r²SCAN-D4//ωB97X-D3(BJ) gives the gas-phase dissociative electron attachment e⁻ + GaCl(NH2)2 → GaCl(NH2) + NH2⁻ (remark: not checked against measurements) a thermochemical threshold energy at 0 K of 2.99 eV.
r²SCAN-D4//ωB97X-D3(BJ) predicts that the gas-phase dissociative electron attachment e⁻ + ZnF(acac) → ZnF + acac⁻ (acac: acetylacetonato) (remark: not checked against measurements) has a thermochemical threshold energy at 0 K of 1.29 eV.
CCSD(T)//ωB97X-D3(BJ) gives dissociative ionization of gas-phase WHF3 by electron impact to give WHF2⁺ + F + 2e⁻ (remark: not checked against measurements) a thermochemical threshold energy at 0 K of 13.71 eV.
PBE0-D3(BJ)//ωB97X-D3(BJ) predicts that the gas-phase dissociative electron attachment e⁻ + VH3 → VH2⁻ + H (remark: not checked against measurements) has a thermochemical threshold energy at 0 K of 1.34 eV.
PBE0-D3(BJ)//ωB97X-D3(BJ) gives the gas-phase dissociative ionization e⁻ + SiEt2 → SiEt⁺ + C2H5 + 2 e⁻ (remark: not checked against measurements) a thermochemical threshold energy at 0 K of 9.66 eV.
B2GP-PLYP-D3(BJ)//ωB97X-D3(BJ) predicts that the gas-phase dissociative electron attachment e⁻ + 1,4-C6H4F2 → C6H4F (SMILES Fc1cc[c]cc1) + F⁻ (parent molecule: 1,4-difluorobenzene) (remark: not checked against measurements) has a thermochemical threshold energy at 0 K of 2.04 eV.
B2GP-PLYP-D3(BJ)//ωB97X-D3(BJ) gives the gas-phase dissociative electron attachment e⁻ + HfCp2H2 → HfCpH2 + Cp⁻ (remark: not checked against measurements) a thermochemical threshold energy at 0 K of 3.25 eV.
PBE0-D3(BJ)//ωB97X-D3(BJ) predicts that the gas-phase dissociative ionization e⁻ + Hf(OiPr) → Hf⁺ + OiPr + 2 e⁻ (remark: not checked against measurements; an atom's spin-orbit lowering may be too small) has a thermochemical threshold energy at 0 K of 11.76 eV.